Formula & Space group & System & Theory & Remark & Result \\
\hline
(010) Cd$_{4}$S$_{3}$Se surface & Pmn2$_{1}$ & 14.4 Å slab & Stillinger-Weber (force field) & - & γ$_{surf}$ 0.75 J/m² \\
Sc$_{2}$S$_{3}$ & Fddd & sulfur-site antimony (SbS) (site 2 of 2), on 1 of 24 sublattice sites & DFT (PBEsol) & doubtful & energy of substitution 3.50 eV \\
(001) MnSe$_{2}$O$_{5}$ surface & C2/c & 5.1 Å slab & DFT-LDA & - & maximum site-projected spin moment 4.777 μB \\
AlIn$_{2}$GaTeSeS$_{2}$ & Pm & - & PET-OMAD-S+D3(BJ) (machine-learned potential) & - & B$_{0}$ 41 GPa \\
YbCuAs$_{2}$ & P4/nmm & - & OFR2 & - & density of electronic states g(E) within roughly 0.2 eV on either side of the Fermi level 0.258 states/eV per atom \\
(010) YNiAl$_{3}$ surface & Pnma & 6.0 Å slab & DFT-LDA & - & work function Φ 4.13 eV \\
WSi$_{2}$C$_{3}$ & P3m1 & carbon-site nitrogen (NC) (next to 4 Si), on 1 of 12 sublattice sites & r2SCAN meta-GGA & - & unit-cell parameter a 3.071 Å; lattice constant c 8.137 Å; mean distance between the dopant and its 4 nearest neighbours 1.924 Å; volumetric strain based on volume per atom -1.091 % \\
ZrCoZn & P$\bar{6}$2m & - & MACE-MPA-0 (machine-learned potential) & - & polycrystalline shear modulus in the Voigt-Reuss-Hill approximation 43.29 GPa; modulus of elasticity (Hill average) 116.8 GPa; elastic stiffness constant C$_{11}$ 173.7 GPa; elastic stiffness constant C$_{12}$ 96.92 GPa; elastic stiffness constant C$_{13}$ 113.5 GPa; elastic stiffness constant C$_{33}$ 167.8 GPa \\